Simulation summary

formula & symmetry & case & method & remark & result \\
\hline
Pt$_{2}$TiScCa & I$\bar{4}$m2, #119 & $\mathrm{Ta_{Sc}}$ defect, 1/5 substitution & HSE06 & - & electronic density of states near the Fermi level (within about 0.4 eV) 0.544 states/eV per atom \\
Cu$_{8}$Ag & R$\bar{3}$, #148 & - & PET-MAD-S 1.6 (machine-learned potential) & - & bulk modulus B$_{0}$ 128 GPa \\
Mg4Sn3 & Immm & (110) surface, 7.9 Å film & r2SCAN & - & calculated E$_{g}$ 0.00 eV \\
Sc$_{5}$As$_{3}$ & P6$_{3}$/mcm, #193 & - & AM05 & - & electronic density of states near the Fermi level (within about 0.4 eV) 0.757 states/eV per atom \\
NiTaGe (001) & Pnma, #62 & 14.2 Å thick layer & HSE06 & - & electronic density of states near the Fermi level (within about 0.2 eV) 0.464 states/eV per atom \\
Al$_{7}$P$_{4}$As$_{3}$ & C2, #5 & $\mathrm{Se_{P}}$ defect (site 2 of 2), 1/8 substitution & PBEsol & doubtful: it relaxed to a cell whose proportions differ from the given one's by over 8% & substitution energy E$_{sub}$ 0.52 eV \\
ZnLaSi & I$\bar{4}$m2, #119 & - & PBEsol & - & minimum optical phonon frequency ω$_{min}$ at the Γ point (imaginary modes negative) 100.9 1/cm \\
InAgCa$_{2}$ & - & (100) film, ~10 Å slab cut parallel to {110} of the cubic parent structure, with Ba occupying the outermost Ca sites & HSE06 & - & vacuum work function 2.50 eV \\